Computed values

We ran r2SCAN on Ni in hcp Ru at the symmetric tilt grain boundary with boundary plane (10-12) and rotation axis [1-210] (solute on the Ru site 1.9 Å away from the interface plane, boundary area of 0.69 nm² per solute atom) (remark: this method missed its lab check) and found that its dopant or impurity segregation energy, bulk Ru substitutional site as zero (negative if trapped) is -0.21 eV.